compound & system & method & result \\
\hline
isolated neutral Sr–Hf atom pair & lowest state found, a positive value means Hf is the positive end of the dipole & scalar-relativistic r2SCAN & net electric dipole at a pair distance of 2.4 Å -4.30 D; net electric dipole at a pair distance of 2.6 Å -2.60 D; net electric dipole at a pair distance of 2.8 Å -1.92 D \\
gaseous ZnMe(tBu) & - & PBE0-D3(BJ) & dipole moment of the molecule, μ 0.16 D; HOMO energy level -6.39 eV; calculated energy difference between the LUMO and the HOMO 6.04 eV; E$_{ZPE}$ 407.9 kJ/mol; standard molar entropy S°_m(298 K) 390 J/(mol K); harmonic wavenumber of the strongest infrared band 2984 cm⁻¹ \\